DFT results

| compound | space group | system | method | remark | result |
|---|---|---|---|---|---|
| amorphous In-Ga-Zn oxide (In:Ga:Zn = 10:1:1) | - | In atom (with a share of the trapped electrons; neighbours O at 2.18, 2.22, 2.24, 2.30 and 2.63 Å; nearest metal In at 3.15 Å; 1.86 Å from the defect) at an O vacancy (charge 0; the missing O was bonded to 2 In and 1 Zn; nearest metals In at 1.7 Å, In at 1.9 Å, Zn at 2.1 Å, In at 3.4 Å and In at 3.5 Å) | LAK on r²SCAN geometries | such values missed their lab check, which had only other elements; a learned potential made the glass; it may ionize in a larger cell | quadrupole coupling C_Q of ¹¹⁵In -110 MHz; field-gradient asymmetry η 0.64 |
| alpha-quartz SiO2 | P3221, no. 154 | copper-on-silicon substitution (Cu_{Si}), charge +1, spin 2, about C2 symmetry, nucleus: O with 2 Si at 1.61 to 1.62 Å, 4.01 Å from the atom with the most spin, mean of 2 alike | r²SCAN on HSE06 geometries | a lower, rearranged state exists; in a test radical the isotropic part was over 25% off the all-electron value | isotropic ¹⁷O hyperfine coupling a -0.83 MHz; axial ¹⁷O hyperfine coupling b (A∥ = a + 2b) -1.91 MHz |
| gas-phase dissociative ionization e⁻ + IrMe(CO)2 → IrMe(CO) + CO⁺ + 2 e⁻ | - | - | B2GP-PLYP-D3(BJ)//ωB97X-D3(BJ) | not checked against measurements | thermochemical threshold energy at 0 K 16.09 eV |
| additional C atom in a-Ta36Si14N50 | - | lowest-energy site, averaged over cells | DFT-r2SCAN | a learned potential made the glass | distance from C to the nearest host atom 1.88 Å; coordination number of C 4.7 |
| Rh | Fm-3m | jump of one solute Mn atom into a neighboring Rh vacancy, 2.69 Å jump with fractional vector 0, 0.5, 0.5 | RPBE + a wind-force scattering model | the same calculation in r2SCAN missed its lab check; its sign is often wrong in transition metals | electron-wind coefficient K, the wind's effective charge times the resistivity (negative if pushed along the electron flow) (current along the jump) 25 μΩ cm |
| amorphous Co20Al80 (a-Co20Al80) | - | quenched from the melt | DFT-PBEsol | a learned potential made the glass | density of states at the Fermi level 0.37 states/(eV atom) |
| (110) surface of molybdenum with a 2×1 superstructure of oxygen in threefold hollows at half-monolayer coverage | - | F atom (bonded to 3 Mo of the surface; one of 2 alike) of reacted F2 (split into 2 × F (on Mo)), 0.89 nm⁻² coverage | r²SCAN+rVV10 | other products may be lower | shortest bond length F-Mo (to the surface) 2.11 Å; longest bond length F-Mo (to the surface) 2.32 Å; height above the adsorbate-free surface's top heavy atom 0.3 Å |
| B1-phase AlN with Mg occupying 4.17% and Sn occupying 4.17% of cation sites | - | zero external stress, random alloy modelled by one Al44Mg2Sn2N48 SQS | r²SCAN+rVV10 | - | mean Bader charge of Al 2.54 e; mean Bader charge of Sn 2.30 e; mean Bader charge of Mg 1.71 e; mean Bader charge of N -2.50 e |
| Si(100)-(2×1), with one OH and one H on each dimer, and every OH on the same side of the row | - | C atom (in CO; bonded to O, and to 2 Si of the surface) of reacted CO (inserted into a surface Si-Si bond), coverage 0.85 per nm² | r²SCAN ΔSCF on r²SCAN+rVV10 geometries | not checked against measurements; other products may be lower; less sure, as electrons probably drifted into a level that the hole pulls down | core-level C 1s binding-energy shift (relative to C bonded to O in gaseous CO) -6.57 eV; final-state (screening) part of the C 1s shift (relative to C bonded to O in gaseous CO) -5.72 eV |
| hexagonal CdSe | P63mc, no. 186 | [0001](10-10) slip, interlayer distance across the slip plane: 2.51 Å | PBEsol on r²SCAN geometries | not checked against measurements; a relaxation didn't converge; the crystal came apart on this path, so it's no barrier to slip | unstable stacking fault energy (relaxed only along the normal) 977 mJ/m² |
| AlH(CH3)Cl(a) → Al(CH3)Cl(a) + H(a) on the Al-terminated (001) face of θ-CuAl2 | - | - | rev-vdW-DF2 | this method missed its lab check | activation barrier from the adsorbed reactant 0.52 eV; energy of the transition state relative to the gas-phase reactant -1.23 eV |
| the first transition state in the aqueous cleavage of the Si-Si bond of SiH2(OH)-Si(SiH3)2GeH3 (a cluster model of SiGe) by OH⁻ | - | 3 further explicit waters, etchant at 1 mol/L, associative path; at this point: Si-O forms | ωB97M-V/SMD//B3LYP-D4 | - | Si-Si Wiberg bond order (bond to the leaving group) 0.93; intrinsic atomic orbital charge on the central Si 0.90 e; intrinsic atomic orbital charge on the leaving Si -0.17 e; Si-O Wiberg bond order (forming bond) 0.16 |
| baddeleyite (ZrO2) | - | carbon–carbon defect pair (C_{O}–C_{O}), lowest-energy configuration for each charge state | DFT-r2SCAN | its two charges lie on unlike sites or axes; not checked against measurements | transition level above valence band (+1/0) 3.04 eV; pressure coefficient of the transition level's height above the valence band (+1/0) 43 meV/GPa; pressure coefficient of the transition level's depth below the conduction band (+1/0) -43 meV/GPa |
| COH(ads) → OH(ads) + C(ads) on Ru(0001) | - | - | optB88-vdW//rev-vdW-DF2 | not checked against measurements | reaction energy (each species adsorbed separately) -0.27 eV |
| Al2SiO5 (amorphous) | - | reaction Al-O + H2O → Al-OH + H-O of one molecule with one Al-O bond, minimum encountered when sampling such bonds | rev-vdW-DF2 on r²SCAN+rVV10 geometries | the same calculation in r2SCAN+rVV10 missed its lab check on reaction energies; a learned potential made the glass; the search is unsure in glasses with a metal; the attacked bond doesn't fully break | reaction energy (from the free gas and the empty glass, negative if favourable) -1.64 eV |
| the aqueous cleavage of the W-O bond of WO2(OH)-OWO2OH (a cluster model of WO3) by two HF | - | 3 further explicit waters, etchant at 1 mol/L, its parts already together, a path on which the metal first binds the new group | LC-ωPBE-D3(BJ)/SMD//B3LYP-D4 | this method missed its lab check; rough, as its top isn't a saddle; the metal has fewer neighbors than in many solids, so may react far more easily than its film; the metal may hold too few waters; ωB97M-V's barriers on metals are below measured ones; forms with a further bridge, which can be much lower, were left out | Gibbs energy barrier at 25 °C (largest rise from the reactants or any minimum reached first) 47.9 kJ/mol; log10 of the Eyring rate per bond in s⁻¹ (25 °C, 1 mol/L of preassociated etchant) 4.4 |